Simulation summary

According to r²SCAN on r²SCAN+rVV10 geometries, intact adsorbed hexafluorobutadiene on O-covered Ir(111) (0.25 ML, fcc sites, 2×2) (adsorption density 0.98 nm⁻²) (remark: at best metastable, as a reacted form is lower; a bond of the surface opens) has a work function after adsorption of 6.28 eV.